Crystal  System  Method  Remark  Result
Hf0.75Zr0.25O2 in the tetragonal P42/nmc structure with Mg replacing 3.12% of the cations, charge-balanced by vacancies on 1.56% of the O sites  fully relaxed Hf23Zr8MgO63 supercell, one special quasi-random structure  DFT (LDA)  the same calculation in r2SCAN+rVV10 missed its lab check; functionals disagree widely  mean static relative permittivity at constant strain 48.3; lowest principal clamped static permittivity ε^S 19.7; middle eigenvalue of the static dielectric tensor at fixed strain 62.1; largest principal static dielectric constant at fixed strain 63.3
ZrO2:Ba,Mo (3.12 and 3.12 cat%, respectively) in the monoclinic P21/c phase  fully relaxed Zr30BaMoO64 supercell, one special quasi-random structure  DFT-r2SCAN  -  mean static relative permittivity at constant strain 22.1; lowest principal clamped static permittivity ε^S 17.8; middle eigenvalue of the static dielectric tensor at fixed strain 23.3; largest principal static dielectric constant at fixed strain 25.2
BaTiO3 in the perovskite structure with 1 Sr and 1 Zr substituting for Ba and Ti, respectively, per 8 f.u.  single SQS cell clamped at its stress-free shape and volume, R3m space group, pseudocubic setting with a ≤ b ≤ c, one domain, T = 0 K  r2SCAN+rVV10 with PBEsol's Born charges and ε∞  this method missed its lab check; the cell is polar, so this may be a frozen ferroelectric's response  orientationally averaged static dielectric constant 43.4; total (electronic + ionic) dielectric constant along a 43.4; static permittivity in the b direction 43.4; total (ionic + electronic) dielectric constant in the c direction 43.4
polar orthorhombic (Pca21) ZrO2 with S on 1.56% of the anion sites  stress-free, Zr32O63S cell  DFT-HSE06  -  mean static relative permittivity at constant strain 25.3; static k value along the long a-axis at fixed strain 21.7; constant-strain static dielectric constant, b-axis component 27.4; εcc(0) at fixed strain, c being the polar axis 26.9
tetragonal ZrO2 (P42/nmc) whose cation sites are 12.5% Y and 6.25% Si and whose O sites are 3.12% vacant for charge compensation  fully relaxed Zr26Y4Si2O62 supercell, one special quasi-random structure  r2SCAN+rVV10  this method missed its lab check; the tetragonal cell is distorted, and is tetragonal only on average  mean static relative permittivity at constant strain 30.7; lowest principal clamped static permittivity ε^S 27.1; middle eigenvalue of the static dielectric tensor at fixed strain 29.7; largest principal static dielectric constant at fixed strain 35.4
polar orthorhombic (Pca21) Hf0.5Zr0.5O2 with Ho on 12.5% of the cation sites and compensating vacancies on 3.12% of the O sites  fully relaxed Hf14Zr14Ho4O62 supercell, one special quasi-random structure  DFT-PBEsol  -  mean static relative permittivity at constant strain 25.7; static k value along the long a-axis at fixed strain 21.7; constant-strain static dielectric constant, b-axis component 25.9; εcc(0) at fixed strain, c being the polar axis 29.6
O-deficient, Y-doped monoclinic HfO2 (P21/c), 12.5% of cation sites holding Y and 3.12% of O sites empty for charge neutrality  Hf28Y4O62 SQS supercell, one configuration, matched to the polar phase's (001) plane at +2% biaxial strain, own lowest-energy orientation  r2SCAN+rVV10  not checked against measurements  mean static relative permittivity at constant strain 17.1; static permittivity normal to the film at fixed strain, with its long axis in the film's plane and its twofold axis in the film's plane 19.0; average high-frequency dielectric constant ε∞ 4.44; lowest principal clamped static permittivity ε^S 15.0; middle eigenvalue of the static dielectric tensor at fixed strain 17.3; largest principal static dielectric constant at fixed strain 19.0
P42/nmc HfO2 containing 3.12 cation% Mg, compensating O vacancies on 1.56% and further uncompensated O vacancies on 3.12% of the O sites  fully relaxed Hf31MgO61 supercell, one special quasi-random structure  DFT (LDA)  the same calculation in r2SCAN+rVV10 missed its lab check; the tetragonal cell is distorted, and is tetragonal only on average; the cell is held, and may deform if free; linear only in small fields; functionals disagree widely; the atoms moved further after the cell was relaxed, which leaves some stress  mean static relative permittivity at constant strain 30.3; lowest principal clamped static permittivity ε^S 20.3; middle eigenvalue of the static dielectric tensor at fixed strain 29.9; largest principal static dielectric constant at fixed strain 40.7
perovskite CaTiO3:K with 2 K on Ca sites and 1 O vacancy in a 8-formula-unit supercell  most stable configuration found, fully relaxed, Pm symmetry, pseudocubic a ≤ b ≤ c, clamped single-domain values at 0 K  DFT-PBEsol  the same calculation in r2SCAN+rVV10 missed its lab check; the perovskite cell's tilts and polarity may come from its cation order; a very soft mode makes the permittivity uncertain along one axis; functionals disagree over twofold along one direction; the cell is polar, so this may be a frozen ferroelectric's response; r2SCAN+rVV10 overestimates undoped CaTiO3's permittivity  orientationally averaged static dielectric constant 295; total (electronic + ionic) dielectric constant along a 700; static permittivity in the b direction 101; total (ionic + electronic) dielectric constant in the c direction 85.3
P21/c Hf0.5Zr0.5O2 with 6.25% of the cations replaced by Sn  Hf15Zr15Sn2O64 SQS supercell, one configuration, matched to the polar phase's (111) plane at -2% biaxial strain, own lowest-energy orientation  DFT (LDA)  not checked against measurements; the monoclinic phase is strongly distorted  mean static relative permittivity at constant strain 21.1; static permittivity normal to the film at fixed strain, with its long axis at about 55° to the film's normal, its twofold axis at about 55° to the film's normal and the normal within its acute angle 20.3; average high-frequency dielectric constant ε∞ 5.11; lowest principal clamped static permittivity ε^S 15.8; middle eigenvalue of the static dielectric tensor at fixed strain 20.5; largest principal static dielectric constant at fixed strain 26.9
rutile TiO2 supercell (16 formula units) containing 1 interstitial H plus 1 Lu substituting for Ti  configuration: lowest energy found, geometry: stress-free, space group: P1, axes: ideal rutile with a ≤ b, single domain, 0 K, fixed strain  DFT-PBEsol  the same calculation in r2SCAN+rVV10 missed its lab check; the rutile cell can't hold a distortion that may lower it; the cell is polar, so this may be a frozen ferroelectric's response; undoped rutile TiO2 comes out much too soft  orientationally averaged static dielectric constant 232; total (electronic + ionic) dielectric constant along a 162; static permittivity in the b direction 207; total (ionic + electronic) dielectric constant in the c direction 327
HfO2:Sc,W (12.5 and 6.25 cat%, respectively) in the monoclinic P21/c phase  fully relaxed Hf26Sc4W2O64 supercell, one special quasi-random structure  DFT-PBEsol  -  mean static relative permittivity at constant strain 19.5; lowest principal clamped static permittivity ε^S 15.8; middle eigenvalue of the static dielectric tensor at fixed strain 20.2; largest principal static dielectric constant at fixed strain 22.5
RP-structured Ca4Zr3O10  (001) film at +2% biaxial strain, space group Pc, the ideal Ruddlesden-Popper cell's axes a ≤ b, single domain at 0 K and fixed strain  DFT-PBEsol  not checked against measurements; the Ruddlesden-Popper cell can't hold tilts that may lower it; the cell is polar, so this may be a frozen ferroelectric's response  orientationally averaged static dielectric constant 30.9; static out-of-plane permittivity 23.3; total (electronic + ionic) dielectric constant along a 34.7; static permittivity in the b direction 34.7; total (ionic + electronic) dielectric constant in the c direction 23.3
periodic (110) heterostructure of alternating SrZrO3 and BaZrO3 perovskite layers  cation planes alternating 1 then 1, stress-free, P42mc, a ≤ b in pseudocubic axes, single domain at 0 K, constant-strain (clamped)  DFT (LDA)  not checked against measurements; functionals disagree on whether it's polar; the cell is polar, so this may be a frozen ferroelectric's response  orientationally averaged static dielectric constant 67.5; static dielectric constant along the stacking direction 42.0; total (electronic + ionic) dielectric constant along a 42.0; static permittivity in the b direction 42.0; total (ionic + electronic) dielectric constant in the c direction 118
rutile-based superlattice of TiO2 and HfO2 layered parallel to the (101) plane  1 and 3 cation planes in turn, stress-free, space group Pc, the ideal rutile cell's axes, single domain at 0 K and fixed strain  DFT-PBEsol  the same calculation in r2SCAN+rVV10 missed its lab check; the cell is polar, so this may be a frozen ferroelectric's response; undoped rutile TiO2 comes out much too soft  orientationally averaged static dielectric constant 33.1; static dielectric constant along the stacking direction 36.0; total (electronic + ionic) dielectric constant along a 29.2; static permittivity in the b direction 34.4; total (ionic + electronic) dielectric constant in the c direction 35.7
HfO2:Al,P (9.38 and 9.38 cat%, respectively) in the monoclinic P21/c phase  fully relaxed Hf26Al3P3O64 supercell, one special quasi-random structure  DFT-r2SCAN  -  mean static relative permittivity at constant strain 17.4; lowest principal clamped static permittivity ε^S 14.5; middle eigenvalue of the static dielectric tensor at fixed strain 16.5; largest principal static dielectric constant at fixed strain 21.2
perovskite-phase BaZrO3 with 2 indium substituted for zirconium and 1 oxygen vacancy for every 8 formula units  lowest-energy ordering among those sampled, stress-free, SG Pmm2, pseudocubic lattice parameters a ≤ b ≤ c, single domain at 0 K under clamped (fixed-strain) conditions  r2SCAN+rVV10 with PBEsol's Born charges and ε∞  this method missed its lab check; the cell is polar, so this may be a frozen ferroelectric's response; its symmetry isn't settled  orientationally averaged static dielectric constant 41.1; total (electronic + ionic) dielectric constant along a 36.5; static permittivity in the b direction 45.7; total (ionic + electronic) dielectric constant in the c direction 41.1
tetragonal (P42/nmc) HfO2 with La on 6.25% of the cation sites and V on 6.25% of the cation sites  stress-free, one quasi-random Hf28La2V2O64 cell  DFT-r2SCAN  the same calculation in r2SCAN+rVV10 missed its lab check; the tetragonal cell is distorted, and is tetragonal only on average; the cell is held, and may deform if free; linear only in small fields  mean static relative permittivity at constant strain 41.3; lowest principal clamped static permittivity ε^S 22.3; middle eigenvalue of the static dielectric tensor at fixed strain 49.0; largest principal static dielectric constant at fixed strain 52.7
perovskite-phase BaTiO3 with 1 magnesium substituted for titanium and 1 oxygen vacancy for every 8 formula units  most stable configuration found, fully relaxed cell, monoclinic Cm, pseudocubic a ≤ b ≤ c, monodomain, constant strain, T = 0 K  DFT (LDA)  the same calculation in r2SCAN+rVV10 missed its lab check; the cell is polar, so this may be a frozen ferroelectric's response  orientationally averaged static dielectric constant 138; total (electronic + ionic) dielectric constant along a 180; static permittivity in the b direction 180; total (ionic + electronic) dielectric constant in the c direction 53.3
perovskite SrTiO3 with 1 In_Ti and 1 Nb_Ti substitutions in 8 formula units  lowest-energy configuration found, zero stress, space group P1, pseudocubic axes a ≤ b ≤ c, single-domain response at 0 K and constant strain  DFT-PBEsol  the same calculation in r2SCAN+rVV10 missed its lab check; a very soft mode makes the permittivity uncertain along one axis; functionals disagree over twofold along one direction; the cell is polar, so this may be a frozen ferroelectric's response; omits the quantum motion that keeps real SrTiO3 non-polar  orientationally averaged static dielectric constant 118; total (electronic + ionic) dielectric constant along a 149; static permittivity in the b direction 144; total (ionic + electronic) dielectric constant in the c direction 61.2
Hf0.75Zr0.25O2 in the tetragonal P42/nmc structure with Ba replacing 6.25% of the cations, charge-balanced by vacancies on 3.12% of the O sites  fully relaxed Hf23Zr7Ba2O62 supercell, one special quasi-random structure  DFT-PBEsol  the same calculation in r2SCAN+rVV10 missed its lab check; the tetragonal cell is distorted, and is tetragonal only on average; linear only in small fields  mean static relative permittivity at constant strain 29.8; lowest principal clamped static permittivity ε^S 24.7; middle eigenvalue of the static dielectric tensor at fixed strain 29.7; largest principal static dielectric constant at fixed strain 35.0
tetragonal (P42/nmc) ZrO2 with Sn on 6.25% of the cation sites  clamped to the polar phase's (111) plane at +2% biaxial strain, in its own lowest orientation, one quasi-random Zr30Sn2O64 cell  DFT-r2SCAN  the same calculation in r2SCAN+rVV10 missed its lab check; the tetragonal cell is distorted, and is tetragonal only on average  mean static relative permittivity at constant strain 62.3; static εzz at fixed strain, z along the film normal and the fourfold axis at about 55° to z 31.0; lowest principal clamped static permittivity ε^S 17.9; middle eigenvalue of the static dielectric tensor at fixed strain 39.8; largest principal static dielectric constant at fixed strain 129.2
Hf0.5Zr0.5O2:Ca,Ta (3.12 and 6.25 cat%, respectively) in the monoclinic P21/c phase  fully relaxed Zr15Hf14Ta2CaO64 supercell, one special quasi-random structure  DFT (LDA)  -  mean static relative permittivity at constant strain 18.9; lowest principal clamped static permittivity ε^S 15.2; middle eigenvalue of the static dielectric tensor at fixed strain 19.7; largest principal static dielectric constant at fixed strain 21.7
tetragonal (P42/nmc) ZrO2 with Mg on 6.25% of the cation sites and Mo on 6.25% of the cation sites  stress-free, one quasi-random Zr28Mg2Mo2O64 cell  DFT-PBEsol  the same calculation in r2SCAN+rVV10 missed its lab check; the tetragonal cell is distorted, and is tetragonal only on average; the cell is held, and may deform if free  mean static relative permittivity at constant strain 42.1; lowest principal clamped static permittivity ε^S 23.5; middle eigenvalue of the static dielectric tensor at fixed strain 43.7; largest principal static dielectric constant at fixed strain 59.2